The etch step (*O)2Si(CH3)2 + HF(g) + H2O(g) → (*O)2SiF(CH3) + CH4(g) + H2O(g) (HF replacing CH3, with H2O as the proton's relay) on a-SiO$_2$ surface at a coverage of 4.1 Si-CH$_3$ nm⁻² (attack on the 1.85 Å bond of the Si with pre-reaction bonds to O (1.64, 1.65 Å) and C (1.84, 1.85 Å), in a cell of 1.45 nm²) was studied in HSE06-D3(BJ)//r²SCAN+rVV10 with a ωB97M-V cluster correction (remark: r2SCAN+rVV10 missed its lab check on barriers; may include the release of crowding strain; one patch of a glass that a learned potential made; one site of one small amorphous model), where its intrinsic activation barrier (referenced to the adsorbed reactants) equals 2.32 eV.
The reaction Si2H6(g) + H* → Si2H5* + H2(g) (exchange with a surface group; the molecule's Si atom gives one of its own H atoms to the leaving group, and takes the surface's) at a surface Ge atom on H-covered Ge(110) (1.36 nm² cell) was studied in rev-vdW-DF2//r²SCAN+rVV10 (remark: not checked against measurements), where its transition-state energy relative to the adsorbed state equals 2.02 eV, its relative energy of the transition state (zero = separated reactants) equals 1.78 eV, its reverse reaction barrier relative to the adsorbed product state equals 2.22 eV and its energetic span of the reaction path, desorption included (largest rise from any state to a later one) equals 2.02 eV.
Within RPBE//r²SCAN+rVV10, the reaction SiH3* → SiH2* + H* (decomposition of an adsorbed fragment; the group's H moves to a surface Si atom that is three or more bonds from its site, and its Si atom bonds to a surface Si atom that is two bonds from its site) at the two atoms of one dimer (Si-SiH3 and Si-H) on otherwise clean Si(001)-2×1, strained by −1.5% in its plane (2.29 nm² cell) (remark: r2SCAN+rVV10 missed its lab check on barriers; a bare dimer is flat rather than buckled in some state; a spin crossing wasn't calculated; its electronic state is in doubt) is found to have an E$_{act}$ of 1.40 eV and an activation energy for the back reaction of 1.62 eV.
Within rev-vdW-DF2//r²SCAN+rVV10, the reaction N-SiH2(NEt2)* + N2H4 → N-SiH2(NHNH2)* + HNEt2 (co-reactant's ligand exchange; following N-H* + SiH2(NEt2)2 → N-SiH2(NEt2)* + HNEt2; the grafted Si is bonded to one NH of the surface) on β-Si3N4(0001) with 6.0 NH2 and 6.0 NH per nm² (1.50 nm² cell) (remark: r2SCAN+rVV10 missed its lab check on barriers) is found to have a transition-state energy above the adsorbed reactants of 1.33 eV, a transition state energy E$_{TS}$ referenced to the non-interacting reactants of 0.93 eV, a reverse barrier height measured from the adsorbed product state of 1.24 eV and an overall barrier for reaction and desorption, taken as the largest uphill energy difference from any earlier to any later state of 1.33 eV.